{"formula": "complex of one Sr impurity and an adjacent vacancy (CN = 4 vacant site) in polar-phase HfO2 with Δμ(O) = −2 eV", "xc": "HSE06", "thermal ionization energy of the first trapped electron [eV]": 1.90, "relaxation energy for the first trapped electron [eV]": 1.31, "correlation energy U of the defect center [eV]": 0.375, "binding energy Eb [eV]": 1.79}